The Si–C complex (Si_C–C_i) in 4H-SiC (4H polytype, charge +1, spin 1/2, on the quasi-cubic site of C, about Cs symmetry, nucleus: Si with 1 C at 1.90 Å and 4 Si at 2.18 to 2.33 Å, part of the defect, 1.9 Å from the atom with the most spin) was studied in PBEsol on HSE06 geometries (remark: this charge is never the stable one; the isotropic part lacks core polarization), where its ²⁹Si a_iso equals 13.1 MHz and its anisotropic HF interaction constant b for ²⁹Si (defined by A∥ = a + 2b) equals -4.48 MHz.

Within DD-PBE0 on HSE06 geometries, Bi on Si's site next to C on Si's site in diamond cubic Si [Fd-3m] (charge 0, spin 1/2, about C3v symmetry, nucleus: Si with 4 Si at 2.35 to 2.36 Å, 9.35 Å from the atom with the most spin, mean of 3 alike) (remark: rough, as it's sensitive to the k-mesh; the isotropic part lacks core polarization) is found to have a ²⁹Si a_iso of -12.3 MHz and an anisotropic HF interaction constant b for ²⁹Si (defined by A∥ = a + 2b) of -0.13 MHz.